Compound	Symmetry	Theory	Atomic volume [Å3/atom]
trigonal Al₂GaAs₃	P3̄m1, No. 164	PBE	19.0